Q: What does rev-vdW-DF2 give for the band of the rock of CH3 bonded to N (mixed with the antisymmetric deformation of CH3 bonded to N; the highest in wavenumber of 3 such; 2 modes per cell) at the reacting site after the step O-Mo(NMe2)3* → O-MoH(NMe2)2* + MeN=CH2 (earlier: Mo(NMe2)4 binds at O-H and loses NMe2 as HNMe2) on alpha-cristobalite SiO2 (101) surface carrying 4.9 × 10¹⁴ single silanols/cm² (in-plane cell area of 1.6 nm²) (remark: such values missed their lab check in r2SCAN+rVV10; the product may have lower forms)?
A: The intensity-weighted band center in the harmonic approximation is 1239 1/cm.